DFT results

Crystal  System  Functional  Remark  Vertical level above valence band of β-Ga2O3 (charge +2 to +1) [eV]  Reorganisation energy released in charge state +1 after vertical charge transition from +2 [eV]  Vertical level above valence band of β-Ga2O3 (charge +1 to +2) [eV]  Reorganisation energy released in charge state +2 after vertical charge transition from +1 [eV]  Mass-weighted atomic displacement on charge capture or emission, ΔQ (+2/+1) [amu^½ Å]
O vacancy defect near the interface of an amorphous Al₂O₃ film with a β-Ga₂O₃(2̄01) substrate  6.0 Å into β-Ga₂O₃ from interface 1, site bonded to 4 Ga  DFT-HSE06  one site in one model; a metastable level; this method missed its lab check; includes rebonding  4.54  0.94  1.45  2.14  8.9
O vacancy defect near the interface of an amorphous SiO₂ film with a β-Ga₂O₃(2̄01) substrate  2.9 Å into β-Ga₂O₃ from interface 1, site bonded to 4 Ga  DFT-HSE06  one site in one model; a metastable level; not converged with the cell's size; this method missed its lab check; includes rebonding  4.49  1.01  1.47  2.01  10.4